First-principles data

| Crystal | Symmetry | Functional | Calculated band gap [eV] |
|---|---|---|---|
| K3MoH9 | P6_3/mmc | HSE06 | 5.35 |